DFT results

| crystal | space group | case | method | remark | result | measured |
|---|---|---|---|---|---|---|
| Co1 Ir1 | No. 166 | (0001)-plane biaxial strain: -0.8% | PBEsol | - | volume 12.3 Å³/atom | - |
| WS3 | P-421m | - | LDA | - | hole mass (harmonic mean over directions) 0.638 m_e | - |
| Nb2 Ru4 Ta1 Ti1 | No. 38 | at a pressure of 4 GPa | MS2 | - | density of states within about 0.2 eV of the Fermi level 0.912 states/eV per atom | - |
| Hg1 Se1 Sn1 Te1 | - | two-dimensional crystal, ε_biax = +1.5% in plane | WC | - | computed smallest direct gap 0.468 eV | - |
| Mo5 N8 W3 | No. 8 | - | PBEsol | - | lattice constant a 9.852 Å; lattice constant b 5.675 Å; lattice constant c 5.668 Å; density 11.98 g/cm³; mean distance to the nearest neighbour 2.141 Å; β of the conventional cell 90.03 ° | - |
| Al1 O3 Sc1 | No. 161 | - | MACE-MPA-0 (machine-learned potential) | - | elastic constant C44 101.5 GPa; Poisson's ratio (Hill average) 0.260; longitudinal speed of sound in a polycrystal 8.927 km/s; transverse speed of sound in a polycrystal 5.086 km/s; elastic Debye temperature 780.6 K | Al1 O3 Sc1 (Pnma): longitudinal speed of sound = 9.25 km/s (polycrystal, bulk density 4.15 g/cm3); Al1 O3 Sc1 (perovskite, Pnma): transverse speed of sound = 5.72 km/s (isotropic aggregate value) |
| Cu8 O3 S1 | No. 111 | - | PBEsol | doubtful | formation energy -0.32 eV/atom | - |
| Ag1 N1 O2 | No. 44 | ε = +2.4% along [100], all other strain components zero | rev-vdW-DF2 | - | computed band gap 1.26 eV | - |
| As1 B6 N3 P2 | No. 8 | - | LDA | - | density of states within about 0.4 eV of the Fermi level 0.034 states/eV per atom | - |
| S4 Se3 Zn7 | No. 160 | - | PET-OMAD-S+D3(BJ) (machine-learned potential) | - | lowest optical phonon at the zone centre (negative if imaginary) 30.35 cm⁻¹ | - |
| Hf1 O8 Si1 Sn2 | No. 47 | (001)-plane biaxial strain: +2% | rSCAN | - | mean electron effective mass 0.29 m_e | - |
| Ag3 Pt1 | No. 221 | - | AM05 | - | bulk modulus 140 GPa | - |
| Ge1 Sn1 | No. 216 | - | PBE | - | bulk modulus 46 GPa | - |
| Mg3 Si2 Y1 | No. 191 | constrained to the YAg3Si2 lattice | PBEsol | - | mean distance to the nearest neighbour 2.696 Å; mean distance from the Mg site to its 8 nearest neighbours 2.684 Å | - |
| Co3 Pt1 Si4 | No. 146 | uniaxial strain ∥ [0001]: -1% | PBE | - | volume 11.8 Å³/atom | - |
| Nb2 O9 Pb3 Sn1 | No. 123 | - | MACE-MPA-0 (machine-learned potential) | - | lowest optical phonon at the zone centre (negative if imaginary) -66.14 cm⁻¹ | - |